At the GGA-PBEsol level, interstitial Fe in beta-Ga2O3 [C2/m] (in the lowest form on its migration path) (remark: a rival form or path lies close; not checked against measurements) shows a V_rel (q = +2, E_F = VBM) of 14.9 Å^3 and a relaxation volume for q = +2, E_F at the CBM of 29.5 Å^3.

According to HSE06 on r2SCAN geometries, a Zn atom (bonded to 4 O; 2.86 Å from the defect) at interstitial H (charge +1; as a hydroxyl; nearest metals Ga at 2.3 Å, Ga at 2.7 Å, In at 2.8 Å, Zn at 2.9 Å and In at 3.0 Å) in amorphous InGaZnO4 (cooled at 3 K/ps) (remark: such values missed their lab check; a learned potential made the glass; includes a lasting rearrangement of the glass) has a nuclear quadrupole coupling constant C_Q of ⁶⁷Zn of 34.0 MHz.